Simulation summary

[ωB97M-V//r²SCAN+rVV10] amorphous SiO2 with 4.1 OH/nm², reaction OH* + FC6H4NH2 → C6H5FN* + H2O, 1.45 nm² cell (remark: r2SCAN+rVV10 missed its lab check on barriers; one patch of a glass that a learned potential made; the slab has a lower form): activation barrier from the adsorbed state = 1.70 eV, saddle-point energy relative to the isolated reactants = 0.55 eV